Simulation summary

* zinc blende SiC, O-P pair (OC–PSi): r²SCAN lowest energy found relative to the nearest-neighbour configuration for defects 3.61 Å apart in charge state +3 -0.84 eV